DFT results

| Crystal | Symmetry | Functional | Remark | E_form [eV/atom] |
|---|---|---|---|---|
| triclinic Au₄AlGa₃O₈ (gold aluminum gallium oxide) | P1 | r²SCAN+rVV10 | doubtful: it includes the strain energy of another functional's geometry | -1.3 |